DFT results

elementary step Hf(N(CH3)2)4(NH3)* → Hf(N(CH3)2)4* + NH3* on the Hf/N-terminated HfN(100) surface; harmonic transition-state theory on rev-vdW-DF2 (remark: this method missed its lab check on barriers); log10 of the forward rate constant in s⁻¹ at 200 °C: 10.3; log10 of the forward rate constant in s⁻¹ at 300 °C: 11.0; log10 of the forward rate constant in s⁻¹ at 400 °C: 11.5; lg(k_rev/s⁻¹) at 300 °C, site-normalised, unit coverages: 1.9
formation of cyclo[C(CO)CHCHCHCH]* and H* from cyclo[C(CHO)CHCHCHCH]* on the Pt(111) facet; harmonic transition-state theory on rev-vdW-DF2 (remark: this method missed its lab check on barriers); log10 of the forward rate constant in s⁻¹ at 200 °C: 9.0; log10 of the forward rate constant in s⁻¹ at 300 °C: 9.9; log10 of the forward rate constant in s⁻¹ at 400 °C: 10.5; lg(k_rev/s⁻¹) at 300 °C, site-normalised, unit coverages: 4.1
reaction Sc(Me-amd)Cp2* → Sc(cyclo[CCHCHCHCH])(Me-amd)(Cp)* + H* on Al/Sc-terminated Al3Sc(111) precovered with 6.9 H per nm², 2.03 nm² cell, Me-amd: N,N'-dimethylacetamidinate; harmonic transition-state theory on r²SCAN+rVV10//rev-vdW-DF2 (remark: the same calculation in rev-vdW-DF2 missed its lab check on clean surfaces' barriers; the surface itself rearranges; the search may have missed a lower arrangement of the layer; may be too fast, as any rise to the separated fragments isn't counted); log10 of the forward rate constant in s⁻¹ at 200 °C: -0.6; log10 of the forward rate constant in s⁻¹ at 300 °C: 1.7; log10 of the forward rate constant in s⁻¹ at 400 °C: 3.3; common logarithm of the reaction probability per surface collision from the gas phase at 300 °C, layer blocking not included: -9.3
the reaction CH3CH(CH3)OH* → CH3CH(CH2)OH* + H* on Ir(111) precovered with 7.8 Cl per nm², 1.03 nm² cell; harmonic transition-state theory on RPBE//rev-vdW-DF2 (remark: the layer rearranges into a higher form than its reference, and a lower one may exist; the search may have missed a lower arrangement of the layer; may be too fast, as any rise to the separated fragments isn't counted; the reactant is unbound in this method, so this means little); log10 of the forward rate constant in s⁻¹ at 200 °C: -2.0; log10 of the forward rate constant in s⁻¹ at 300 °C: 0.4; log10 of the forward rate constant in s⁻¹ at 400 °C: 2.2
Rh(acac)(CO)2(ads) → Rh(acac)(CO)(ads) + CO(ads) on Rh(211) at a precoverage of 4.5 Si nm⁻², 1.78 nm² cell, acac: acetylacetonate; harmonic transition-state theory on r²SCAN+rVV10//rev-vdW-DF2 (remark: the same calculation in rev-vdW-DF2 missed its lab check on clean surfaces' barriers; the slab's lower magnetic state isn't used; may be too fast, as any rise to the separated fragments isn't counted); log10 of the forward rate constant in s⁻¹ at 200 °C: 3.5; log10 of the forward rate constant in s⁻¹ at 300 °C: 4.9; log10 of the forward rate constant in s⁻¹ at 400 °C: 5.9; log10 of the reactive sticking probability at 300 °C: 0.0
elementary step AlH(CH3)2Cl* + RuCl(CO)3* → Al(CH3)2Cl* + RuHCl(CO)3* on Al/Ru-terminated RuAl(110); harmonic transition-state theory on RPBE//rev-vdW-DF2 (remark: the path's real top is probably higher; only an estimate, as no saddle converged); log10 of the forward rate constant in site⁻¹ s⁻¹ at 200 °C and unit coverages: 0.1; log10 of the forward rate constant in site⁻¹ s⁻¹ at 300 °C and unit coverages: 2.6; log10 of the forward rate constant in site⁻¹ s⁻¹ at 400 °C and unit coverages: 4.3; lg(k_rev/s⁻¹) at 300 °C, site-normalised, unit coverages: 2.4
reaction Al(C2H5)3Cl* + ZrCpCl2* → Zr(C2H5)CpCl2* + Al(C2H5)2Cl* on Al-terminated D023-ZrAl3(110); harmonic transition-state theory on RPBE//rev-vdW-DF2 (remark: further bonds break past the saddle); log10 of the forward rate constant in site⁻¹ s⁻¹ at 200 °C and unit coverages: -9.0; log10 of the forward rate constant in site⁻¹ s⁻¹ at 300 °C and unit coverages: -5.5; log10 of the forward rate constant in site⁻¹ s⁻¹ at 400 °C and unit coverages: -3.0
reaction Ni(CH2CHCH2)(Cp)* → Ni(Cp)* + CH2CHCH2* on Al/Ni-terminated NiAl(110) precovered with 5.3 CH3 per nm², lateral cell area: 0.94 nm²; harmonic transition-state theory on rev-vdW-DF2 (remark: this method missed its lab check on clean surfaces' barriers; DFT didn't follow the whole path; may be too fast, as any rise to the separated fragments isn't counted); log10 of the forward rate constant in s⁻¹ at 200 °C: 1.2; log10 of the forward rate constant in s⁻¹ at 300 °C: 3.2; log10 of the forward rate constant in s⁻¹ at 400 °C: 4.7; common logarithm of the reaction probability per surface collision from the gas phase at 300 °C, layer blocking not included: -8.3
surface reaction SiH4_ads → SiH3_ads + H_ads on Mo(110) with 6.2 × 10¹⁴ cm⁻² of preadsorbed I, lateral cell area: 1.12 nm²; harmonic transition-state theory on r²SCAN+rVV10//rev-vdW-DF2 (remark: the same calculation in rev-vdW-DF2 missed its lab check on clean surfaces' barriers; the layer rearranges into a higher form than its reference, and a lower one may exist; it may split as it lands; the saddle is mainly another motion than the bond's breaking); log10 of the forward rate constant in s⁻¹ at 200 °C: 10.6; log10 of the forward rate constant in s⁻¹ at 300 °C: 11.3; log10 of the forward rate constant in s⁻¹ at 400 °C: 11.8
the reaction HCOOH* → HCOO* + H* on Ru(0001) precovered with 1.9 (MeCp) per nm², 1.59 nm² cell; harmonic transition-state theory on optB88-vdW//rev-vdW-DF2 (remark: the same calculation in rev-vdW-DF2 missed its lab check on clean surfaces' barriers); log10 of the forward rate constant in s⁻¹ at 200 °C: 12.0; log10 of the forward rate constant in s⁻¹ at 300 °C: 12.2; log10 of the forward rate constant in s⁻¹ at 400 °C: 12.4; lg(k_rev/s⁻¹) at 300 °C, site-normalised, unit coverages: 0.3
the reaction SiBr2* → SiBr* + Br* on Si-terminated Mo5Si3(110); harmonic transition-state theory on RPBE//rev-vdW-DF2; log10 of the forward rate constant in s⁻¹ at 200 °C: 6.0; log10 of the forward rate constant in s⁻¹ at 300 °C: 7.2; log10 of the forward rate constant in s⁻¹ at 400 °C: 8.0; lg(k_rev/s⁻¹) at 300 °C, site-normalised, unit coverages: 3.9; log10 of the reactive sticking probability at 300 °C: 0.0
the reaction Al(C2H5)3* → Al(C2H5)2* + C2H5* on Al-terminated θ-CuAl2(001) precovered with 1.1 hfac per nm², 1.83 nm² cell, hfac: hexafluoroacetylacetonate; harmonic transition-state theory on RPBE//rev-vdW-DF2 (remark: the surface itself rearranges; may be too fast, as any rise to the separated fragments isn't counted; the reactant is unbound in this method, so this means little); log10 of the forward rate constant in s⁻¹ at 200 °C: 10.5; log10 of the forward rate constant in s⁻¹ at 300 °C: 10.7; log10 of the forward rate constant in s⁻¹ at 400 °C: 10.9
EtCp–SiCl2 bond breaking, cyclo[C(CH2CH3)(SiCl2)CHCHCHCH]* → (EtCp)* + SiCl2*, on Ni/Si-terminated NiSi (010) (lattice parameters b < a < c); harmonic transition-state theory on optB88-vdW//rev-vdW-DF2 (remark: the same calculation in rev-vdW-DF2 missed its lab check on barriers); log10 of the forward rate constant in s⁻¹ at 200 °C: 1.1; log10 of the forward rate constant in s⁻¹ at 300 °C: 3.2; log10 of the forward rate constant in s⁻¹ at 400 °C: 4.7; lg(k_rev/s⁻¹) at 300 °C, site-normalised, unit coverages: 0.6
reaction Al(CH3CH(CH2)CH3)2(Cp)* → Al(CH3CH(CH2)CH3)2* + (Cp)* on Al/Cu-terminated η2-CuAl(001) (axes b < c < a); harmonic transition-state theory on optB88-vdW//rev-vdW-DF2 (remark: the same calculation in rev-vdW-DF2 missed its lab check on barriers; an adsorbate's ring lies on the surface, and has nearly left its metal); log10 of the forward rate constant in s⁻¹ at 200 °C: 10.6; log10 of the forward rate constant in s⁻¹ at 300 °C: 11.3; log10 of the forward rate constant in s⁻¹ at 400 °C: 11.7
the reaction Si2H6* → SiH3SiH2* + H* on Si-terminated NbSi2(10-12) precovered with 7.8 CH3O per nm², 1.53 nm² cell; harmonic transition-state theory on RPBE//rev-vdW-DF2 (remark: the surface itself rearranges; an adsorbed state may be short-lived; it may split as it lands; the barrier may be far too high, as the top wasn't joined to the reactant; no saddle, as the path falls straight to the products; the reactant is unbound in this method, so this means little); log10 of the forward rate constant in s⁻¹ at 200 °C: -12.0; log10 of the forward rate constant in s⁻¹ at 300 °C: -8.3; log10 of the forward rate constant in s⁻¹ at 400 °C: -5.6
SiBr3* → SiBr2* + Br* on the Mo/Si-terminated (110) surface of tetragonal MoSi2; harmonic transition-state theory on rev-vdW-DF2 (remark: this method missed its lab check on barriers); log10 of the forward rate constant in s⁻¹ at 200 °C: 11.1; log10 of the forward rate constant in s⁻¹ at 300 °C: 11.3; log10 of the forward rate constant in s⁻¹ at 400 °C: 11.5; lg(k_rev/s⁻¹) at 300 °C, site-normalised, unit coverages: 7.4
the reaction SiH3CH3* → CH3* + SiH3* on Ni-terminated δ-Ni2Si(100) (axes b < a < c) precovered with 2.9 PF3 per nm², 1.05 nm² cell; harmonic transition-state theory on r²SCAN+rVV10//rev-vdW-DF2 (remark: the same calculation in rev-vdW-DF2 missed its lab check on clean surfaces' barriers; it may split as it lands; the barrier may be too high, as the path starts above the reactants' lowest state; the layer rearranges into a higher form than its reference, and a lower one may exist); log10 of the forward rate constant in s⁻¹ at 200 °C: -1.6; log10 of the forward rate constant in s⁻¹ at 300 °C: 0.9; log10 of the forward rate constant in s⁻¹ at 400 °C: 2.6
reaction Si2Cl6* → 2 SiCl3* on Si-terminated PtSi(011) (axes b < a < c) precovered with 15.8 Si per nm², lateral cell area: 1.58 nm²; harmonic transition-state theory on optB88-vdW//rev-vdW-DF2 (remark: the same calculation in rev-vdW-DF2 missed its lab check on clean surfaces' barriers; the search may have missed a lower arrangement of the layer; DFT didn't follow the whole path; may be too fast, as any rise to the separated fragments isn't counted); log10 of the forward rate constant in s⁻¹ at 200 °C: 5.6; log10 of the forward rate constant in s⁻¹ at 300 °C: 6.8; log10 of the forward rate constant in s⁻¹ at 400 °C: 7.6; log10 of the reactive sticking probability at 300 °C: -4.0
CHOH* dissociation to HCO* + H* over Si-terminated HfSi(210) (lattice constants b < c < a); harmonic transition-state theory on RPBE//rev-vdW-DF2; log10 of the forward rate constant in s⁻¹ at 200 °C: 6.1; log10 of the forward rate constant in s⁻¹ at 300 °C: 7.3; log10 of the forward rate constant in s⁻¹ at 400 °C: 8.1; lg(k_rev/s⁻¹) at 300 °C, site-normalised, unit coverages: 2.1
reaction SiCH3* → CH3* + Si* on Co/Si-terminated CoSi(100) precovered with 6.8 N per nm², lateral cell area: 1.17 nm²; harmonic transition-state theory on RPBE//rev-vdW-DF2 (remark: the surface itself rearranges; the layer rearranges into a lower form than its reference; the layer has a lower arrangement that the search missed; counts from the reactant's rearranged layer; may include a further rebuilding of the surface); log10 of the forward rate constant in s⁻¹ at 200 °C: 0.8; log10 of the forward rate constant in s⁻¹ at 300 °C: 2.8; log10 of the forward rate constant in s⁻¹ at 400 °C: 4.3